Calculated properties

B1 HfN, +2.4% biaxial strain in the (001) plane, other dimensions held
functional: PET-OMat-S (machine-learned potential)
energy relative to the unstrained cell: 24.61 meV/atom
mean in-plane stress, positive in tension: 13.16 GPa

manganese aluminum carbide (Mn3AlC) (No. 221), -1.6% uniaxial strain along [110]
functional: MACE-MPA-0 (machine-learned potential)
energy relative to the unstrained cell: 2.227 meV/atom
uniaxial stress, positive in tension: -3.943 GPa

cubic perovskite PbGeO3, +1% uniaxial strain along [001]
functional: vdW-DF-cx
energy relative to the unstrained cell: 0.761 meV/atom
uniaxial stress, positive in tension: 2.000 GPa

SnHfSi2O8 (No. 119), -2% biaxial strain in the (110) plane
functional: DFT-PBEsol
energy relative to the unstrained cell: 8.814 meV/atom
mean in-plane stress, positive in tension: -6.672 GPa

V2Nb2CN3 (No. 44), +1.5% uniaxial strain along [001]
functional: PET-MAD-S 1.6 (machine-learned potential)
energy relative to the unstrained cell: 3.401 meV/atom
uniaxial stress, positive in tension: 7.439 GPa

TiHf2SiO8 (No. 119), +2.4% uniaxial strain along [110], other dimensions held
functional: AM05
energy relative to the unstrained cell: 4.910 meV/atom
uniaxial stress, positive in tension: 6.491 GPa

Ta (Im-3m), +0.5% biaxial strain in the (001) plane
functional: EAM (force field)
energy relative to the unstrained cell: 0.639 meV/atom
mean in-plane stress, positive in tension: 1.138 GPa

Si5GeN8 (No. 9), -2.4% uniaxial strain along [100]
functional: DFT-PBEsol
energy relative to the unstrained cell: 6.106 meV/atom
uniaxial stress, positive in tension: -7.359 GPa

anatase (TiO2), +2% uniaxial strain along [001], other dimensions held
functional: DFT (LDA)
energy relative to the unstrained cell: 2.391 meV/atom
uniaxial stress, positive in tension: 3.946 GPa

hafnium oxide (HfO2) (No. 137), -1% uniaxial strain along [001]
functional: PET-OMat-S (machine-learned potential)
energy relative to the unstrained cell: 0.912 meV/atom
uniaxial stress, positive in tension: -2.715 GPa

TiSi3C4 (P3m1), +0.8% biaxial strain in the (0001) plane
functional: DFT-PBE
energy relative to the unstrained cell: 1.986 meV/atom
mean in-plane stress, positive in tension: 3.691 GPa

stannite SnZnCu2S4, -1.6% uniaxial strain along [001]
functional: DFT-r2SCAN
energy relative to the unstrained cell: 0.896 meV/atom
uniaxial stress, positive in tension: -0.864 GPa

cadmium mercury sulfide (Cd7HgS8) (No. 8), +1% biaxial strain in the (010) plane
functional: DFT-PBEsol
energy relative to the unstrained cell: 1.071 meV/atom
mean in-plane stress, positive in tension: 0.818 GPa

lithium nickel manganese oxide (Li2NiMn3O8) (No. 166), +1% biaxial strain in the (0001) plane, other dimensions held
functional: DFT-HSE06
remark: not the ground state; doubtful: it includes the strain energy of another functional's geometry
energy relative to the unstrained cell: 7.461 meV/atom

cesium zirconium tin iodide (Cs4ZrSnI12) (No. 166), +1.5% biaxial strain in the (11-20) plane
functional: DFT-PBE
energy relative to the unstrained cell: 0.818 meV/atom
mean in-plane stress, positive in tension: 0.187 GPa

K2GeF6 (P-3m1), +1% uniaxial strain along [0001], other dimensions held
functional: DFT-PBEsol
energy relative to the unstrained cell: -0.102 meV/atom
uniaxial stress, positive in tension: 0.428 GPa